With PBE+D3(BJ), we obtain for WTaSe3Te (space group P3m1) (-2.4% strain along the [11-20] axis, no transverse cell relaxation) a mean density of states in a window of roughly ±0.2 eV centred on EF of 0.723 states/eV per atom, an energy difference ΔE with respect to the unstrained lattice of 5.107 meV atom⁻¹ and a uniaxial stress σ (positive in tension) of -2.189 GPa.

With PBE, we obtain for Na2Ti2Sb2O (space group I4/mmm) a magnetization M of 0.05 Bohr magnetons per atom.